Simulation summary

Compound & Space group & Case & Method & Result \\
\hline
LuSb2O4Cl & P4/mmm & +1.6% biaxial strain in the (100) plane & MS0 & theoretical smallest direct gap 1.725 eV \\
In4AlAs4Sb & R3m & +2.25% shear strain between [1-100] and [11-20] & HSE06 & theoretical smallest direct gap 0.443 eV; energy relative to the unstrained cell 1.533 meV/atom; shear stress 0.764 GPa \\